| formula | space group | case | method | remark | result |
|---|---|---|---|---|---|
| diamond(111), with one H on each top C atom, after adsorbing 18.3 O per nm² | - | reaction H2O(g) → O(surface) + H2(g), 0.88 nm² surface cell | RPA@PBEsol//r2SCAN+rVV10 | r2SCAN+rVV10 missed its lab check on metals | mean energy of reaction for building up this coverage from zero 1.08 eV |
| gas-phase oxidative addition Rh(C2H4)(acac) + CH4 → RhH(C2H4)(acac)(CH3), acac = pentane-2,4-dionate | - | acac: acetylacetonate | ωB97M-V//ωB97X-D3(BJ) | - | Eckart tunnelling correction κ for the highest-energy TS at 100 °C 1; Eckart tunnelling correction κ for the highest-energy TS at 200 °C 1; Eckart tunnelling correction κ for the highest-energy TS at 300 °C 1; Eckart tunnelling correction κ for the highest-energy TS at 400 °C 1 |
| OH⁻-mediated Si–O bond scission in the SiO2 model cluster SiF3-OSiH3 in water | - | cluster-continuum, 1 added explicit waters, etchant at 1 M, addition–elimination via an adduct | ωB97M-V/SMD//B3LYP-D4 | this method missed its lab check; no saddle was found, so a constrained structure stands in for it; with so few waters the separated reactants lie too high, so the etchant seems too reactive | TS1 electronic energy relative to infinitely separated reactants (Si-O bond forming, H transferring) -15.0 kJ/mol |
| rutile SnO2 | P42/mnm | Al on Sn's site next to Zn on Sn's site, charge -2, spin 1/2, about Cs symmetry, nucleus: Sn with 6 O at 1.99 to 2.15 Å, 2.15 Å from the atom with the most spin | HSE06 | the isotropic part lacks core polarization | smallest-magnitude principal value of the ¹¹⁹Sn hyperfine tensor 150 MHz; intermediate-magnitude principal value of the ¹¹⁹Sn hyperfine tensor 154 MHz; largest-magnitude ¹¹⁹Sn A-tensor principal component 176 MHz |
| Mo2C | Pbcn | interstitial Mg | PBEsol on r2SCAN geometries | not checked against measurements | heat of solution of Mg from bulk magnesium 5.70 eV |
| sapphire (aluminum oxide) | - | hafnium–lanthanum defect pair (Hf_Al–La_Al), charge 0, spin 1/2, about C3 symmetry, nucleus: Al with 6 O at 1.84 to 2.01 Å, 3.57 Å from the atom with the most spin, mean of 3 alike | PBEsol on HSE06 geometries | the isotropic part lacks core polarization | isotropic component of the aluminum-27 hyperfine interaction 2.50 MHz; ²⁷Al anisotropic hyperfine constant b (A∥ = a + 2b) 0.47 MHz |
| 4H-SiC(000-1), with one H on each top C atom | - | O atom (bonded to C and Si of the surface) of adsorbed atomic O, coverage 1.02 per nm² | HSE06 ΔSCF on r2SCAN+rVV10 geometries | not checked against measurements; at best metastable, as a reacted form is lower; a bond of the surface opens | O 1s core-level shift with respect to O bound to 2 H atoms in gaseous H2O -5.31 eV |
| Ge(100)-(2×1), with one OH and one H on each dimer, and every OH on the same side of the row | - | surface Ge atom (bonded to H and 3 Ge; 1.6 Å below the adsorbate-free surface's top heavy atom) beside reacted SiH2Cl2 (split into Cl2H2OSi (with OH from the slab, with no bond to the surface) and H (on Ge)), coverage 0.78 per nm² | r2SCAN ΔSCF on r2SCAN+rVV10 geometries | its lab check passed, but had no case like this; a 3p hole stands in for the 3d one; other products may be lower | E_B(Ge 3d5/2) (adsorbate-free surface E_vac = 0, calibrated to one experimental line) 33.97 eV; binding energy offset of the germanium 3d5/2 photoemission peak from the substrate's own peak 0.13 eV; initial-state part of BE(Ge 3d5/2) − BE(substrate Ge 3d5/2) -0.05 eV; Ge 3d5/2 XPS shift due to final-state effects, measured from the substrate's own peak 0.18 eV |
| hydroxylated α-cristobalite SiO2(101) with 4.9 single silanols per nm² | - | reaction O-AlMe2* + O3 → O-AlMe(OOOMe)* (oxidant's insertion; following O-H* + AlMe3 → O-AlMe2* + CH4; the grafted Al is bonded to one O and one OH of the surface), 1.63 nm² surface cell | HSE06-D3(BJ)//r2SCAN+rVV10 | not checked against measurements; a barrierless path may exist; a lower path may exist; one determinant describes ozone poorly; the surface has already gained unpaired spins | activation energy from the adsorbed state -0.01 eV; overall energy barrier (largest rise from any state to a later one) 0.00 eV |
| a-InZnO (In:Zn = 1:2) | - | Zn atom (bonded to 4 O; 2.15 Å from the defect) at an O vacancy (charge +2; the missing O was bonded to 2 In and 2 Zn; nearest metals Zn at 2.2 Å, Zn at 2.7 Å, In at 2.8 Å, In at 3.0 Å and Zn at 3.1 Å) | HSE06 on r2SCAN geometries | such values missed their lab check; a learned potential made the glass | electric quadrupole interaction constant C_Q(⁶⁷Zn) 35.0 MHz |
| MgO (magnesia) | - | osmium replacing magnesium (Os_Mg), charge -1, spin 1/2, about D4h symmetry | r2SCAN on HSE06 geometries | - | sum of Mg atomic spin populations 0.06 electrons; sum of O atomic spin populations 0.26 electrons; sum of Os atomic spin populations 0.68 electrons |
| monoclinic HfO2 | P21/c | Ti on Hf's site next to interstitial Li, charge 0, spin 1/2, about C1 symmetry, nucleus: Hf with 7 O at 2.04 to 2.25 Å, 3.37 Å from the atom with the most spin | r2SCAN on HSE06 geometries | - | atomic spin population (Voronoi partitioning) 0.004 electrons |